Crystal & System & Method & Remark & Energy referenced to the polar Pca21 structure [meV per formula unit] \\
\hline
antipolar Pbca phase of Hf$_{0.5}$Zr$_{0.5}$O$_2$ with 12.5% of the cations replaced by Y, another 6.25% by Ce and 3.12% of the O atoms removed for charge compensation & stress-free, one quasi-random Hf13Zr13Y4Ce2O62 cell & HSE06 on r2SCAN+rVV10 geometries & not checked against measurements; the polar phase is strongly distorted; a more distorted form of the stress-free polar phase is lower & 13.0 \\
tetragonal (P42/nmc) HfO2 with Gd on 3.12% of the cation sites and Ta on 3.12% of the cation sites & stress-free, one quasi-random Hf30GdTaO64 cell & HSE06 on r2SCAN+rVV10 geometries & the same calculation in r2SCAN+rVV10 missed its lab check & 66.8 \\
antipolar orthorhombic (Pbca) HfO2 with Al on 6.25% of the cation sites, Y on 6.25% of the cation sites and compensating vacancies on 3.12% of the O sites & stress-free, one quasi-random Hf28Al2Y2O62 cell & HSE06 on r2SCAN+rVV10 geometries & not checked against measurements; the polar phase is strongly distorted & -5.5 \\
nonpolar orthorhombic Pbcn HfO$_2$ co-doped with 6.25% Nb on the cation sublattice and 3.12% N on the anion sublattice & stress-free, one quasi-random Hf30Nb2O62N2 cell & HSE06 on r2SCAN+rVV10 geometries & not checked against measurements & -16.1 \\
tetragonal HfO$_2$ (P42/nmc) with Ce on 12.5% of cation sites in a layer-by-layer filling of adjacent cation planes normal to the polar phase's c axis & stress-free, Hf28Ce4O64 cell & PBEsol & the same calculation in r2SCAN+rVV10 missed its lab check; the tetragonal cell is distorted, and is tetragonal only on average & 30.6 \\
tetragonal P42/nmc Hf$_{0.5}$Zr$_{0.5}$O$_2$ with Te substituting 12.5% of the cations & stress-free, one quasi-random Hf14Zr14Te4O64 cell & r2SCAN & the same calculation in r2SCAN+rVV10 missed its lab check; the tetragonal cell is distorted, and is tetragonal only on average & 53.8 \\
lanthanum–titanium co-doped tetragonal Hf$_{0.5}$Zr$_{0.5}$O$_2$ (P42/nmc), on 6.25% and 3.12% of cation sites respectively, with 1.56% of O sites vacant as compensation & stress-free, one quasi-random Zr15Hf14La2TiO63 cell & r2SCAN+rVV10 & this method missed its lab check & 6.7 \\
monoclinic Hf$_{0.5}$Zr$_{0.5}$O$_2$, space group P21/c, with Ga on 12.5% and Ta on 12.5% of cation sites & stress-free, one quasi-random Hf12Zr12Ga4Ta4O64 cell & PBEsol & not checked against measurements & -55.6 \\
Hf$_{0.5}$Zr$_{0.5}$O$_2$:La,Sc (P21/c monoclinic), La on 6.25% and Sc on 6.25% of cation sites, compensating vacancies on 3.12% of O sites & stress-free, one quasi-random Hf14Zr14La2Sc2O62 cell & r2SCAN+rVV10 & not checked against measurements; the polar phase is strongly distorted & -15.8 \\
vacancy-compensated Ca-doped HfO$_2$ (monoclinic, P21/c) with 6.25% Ca on cation sites and 3.12% vacancies on O sites & stress-free, one quasi-random Hf30Ca2O62 cell & r2SCAN+rVV10 & not checked against measurements & -26.4 \\
non-polar orthorhombic (Pbcn) Hf0.5Zr0.5O2 with Al on 3.12% of the cation sites and F on 1.56% of the anion sites & stress-free, one quasi-random Zr16Hf15AlO63F cell & HSE06 on r2SCAN+rVV10 geometries & not checked against measurements & 13.0 \\
tetragonal HfO$_2$ (P42/nmc) with Zr on 25% of cation sites in a layer-by-layer filling of adjacent cation planes normal to the polar phase's c axis & stress-free, Hf24Zr8O64 cell & PBEsol & the same calculation in r2SCAN+rVV10 missed its lab check & 63.1 \\